Within DFT (PBEsol), the (001) surface of SmOF (Pnma) (3.4 Å film) is found to have an ionization energy of 5.04 eV.
Within SCAN+rVV10, a neutral missing Pt atom (VPt) in SrPtAl$_6$ (No. 123) (32 atoms per supercell, pure elements as reference) (remark: doubtful: it includes the strain energy of another functional's geometry) is found to have a defect formation energy of 4.91 eV.
A neutral missing Zn atom (VZn) (site 3 of 4) in Hg$_2$Zn$_4$SeTe$_5$ (No. 8) (36-atom simulation cell) was studied in r2SCAN meta-GGA, where its mean outward shift of the defect site's first shell of neighbours equals -0.133 Å and its largest shift of a host atom equals 0.172 Å.
A slab model of the (111) surface of Ir$_3$Rh (thickness ~9 Å, Fe replacing the outermost Rh atoms) was studied in DFT (PBEsol), where its mean distance to the nearest neighbour equals 2.628 Å, its height between the outermost atoms equals 6.496 Å and its distance from a replaced site to the nearest atom of the rest of the film equals 2.618 Å.
A neutral missing O atom (VO) (site 1 of 3) in YGaO$_3$ (No. 15) (40-atom simulation cell) was studied in LC-ωPBE, where its calculated widest gap near the Fermi level equals 8.767 eV and its calculated gap between filled and empty levels equals 8.767 eV.
Within r2SCAN+D3(BJ), a two-dimensional (2D) nanosheet of zirconium disulfide (No. 166) (N = 2 layers) is found to have an electron affinity of 5.37 eV.
Within DFT (PBEsol), a Mg$_2$LaPd(001) slab (No. 63) (film 12.4 angstroms in thickness) is found to have a work function of 3.29 eV.
Cs$_2$NiBr$_5$ (No. 107) was studied in DFT (PBEsol), where its lowest optical phonon at the zone centre (negative if imaginary) equals 31.66 cm⁻¹.
Within r2SCAN+rVV10, Pb incorporated on the In sublattice (PbIn) (site 2 of 8) in In$_8$N$_5$As$_3$ (No. 156) (sublattice concentration 1/24) is found to have a density of states within about 0.4 eV of the Fermi level of 0.131 states/eV per atom.
Within DFT (PBEsol), P substituting for Ge (next to 1 Ge, 1 Si and 2 Sn) in Sn3Ge3Si4 (Cm) (1 in 9) is found to have a substitution energy of 0.32 eV.
A neutral missing Sb atom (VSb) (3-fold site) in InSb$_2$Se$_3$ (No. 164) (48-atom simulation cell) was studied in r2SCAN+D3(BJ), where its mean outward shift of the defect site's first shell of neighbours equals -0.166 Å and its largest shift of a host atom equals 0.179 Å.
a LaNiCu$_2$(001) slab (No. 2) (film 12.0 angstroms in thickness) was studied in HSE06 hybrid DFT, where its density of states within about 0.2 eV of the Fermi level equals 0.470 states/eV per atom.
a Ru$_4$FeGa$_5$(110) slab (No. 123) (film 4.2 angstroms in thickness) was studied in HSE06 hybrid DFT, where its net moment equals 0.64 μB/atom.
Within rVV10, TaSnSSe$_3$ (No. 6) is found to have an energy of formation of -0.59 eV/atom.
Within r2SCAN meta-GGA, a TaWN(100) slab (No. 129) (film 9.2 angstroms in thickness) is found to have a density of states within about 0.2 eV of the Fermi level of 0.497 states/eV per atom.
A neutral Be-on-Mo antisite in Be12Mo (I4/mmm) (52-atom cell, Mo-rich) was studied in MACE-MPA-0 (machine-learned potential), where its defect formation energy equals 2.97 eV.
Within DFT (PBEsol), a Pt$_3$CuAl$_6$(11$\bar{2}$0) slab (No. 156) (film 6.3 angstroms in thickness) is found to have a surface energy of 1.52 J/m2.
a Ti$_5$Nb(110) slab (No. 38) (film 7.8 angstroms in thickness) was studied in MS0 (remark: doubtful: it includes the strain energy of another functional's geometry), where its surface energy equals 2.10 J/m2.
Mg3TaIr4 (P4/mmm) was studied in r2SCAN meta-GGA, where its lattice constant a equals 4.388 Å and its lattice constant c equals 6.229 Å.
Within DFT (PBEsol), a NbMoPd$_4$(110) slab (No. 47) (film 4.5 angstroms in thickness) is found to have a work function of 4.82 eV.
A neutral missing Cs atom (VCs) in Cs$_2$CuAuCl$_2$Br$_4$ (No. 139) (30-atom simulation cell) was studied in HSE06 hybrid DFT (remark: doubtful), where its net spin moment of the cell equals 1 μB.
Within r2SCAN meta-GGA, Ca incorporated on the Ag sublattice (CaAg) (site 1 of 2) in Rb$_2$Ag$_2$GeS$_4$ (No. 15) (sublattice concentration 1/8) is found to have a lattice constant a of 7.708 Å, a lattice constant b of 21.83 Å, a lattice constant c of 6.427 Å, a mean distance from the doped site to its 2 nearest neighbours of 2.691 Å and a change in volume per atom of 0.995 %.
Within optB88-vdW, the (10-10) surface of Ta2NbC3 (P-3m1) (8.2 Å film) is found to have a density of states within about 0.2 eV of the Fermi level of 0.353 states/eV per atom.
a WRuNiSi$_3$(11$\bar{2}$0) slab (No. 160) (film 3.9 angstroms in thickness) was studied in BEEF-vdW, where its work function equals 4.96 eV.